Calculated properties

We ran r²SCAN on Ba4SSe3 in Pmmm, orthorhombic and found that its static εr is 12.8.